Calculated properties

| compound | system | method | remark | result |
|---|---|---|---|---|
| in-plane diffusion of C in the Σ3 (111)/[1-10] symmetric tilt GB of BCC W | - | RPBE | the same calculation in r2SCAN missed its lab check | energy of the substitutional C above the most stable state of C there 1.89 eV; energy of the interstitial C above the most stable state of C there 0.00 eV |
| C diffusion along the coincidence interface of Mo(110) with bcc Ta(110) | 9:8 lattice match, 19.5° rotation, strains of 1.1% and 1.1% in Ta | RPBE | the same calculation in r2SCAN missed its lab check; an idealized interface; an atom of the conductor has entered the other material | energy of the substitutional C above the most stable state of C there 0.84 eV |
| C diffusion in bulk Ru | - | RPBE+D4 | the same calculation in r2SCAN missed its lab check | energy of the substitutional C above the most stable state of C there 2.34 eV; energy of the interstitial C above the most stable state of C there 0.00 eV |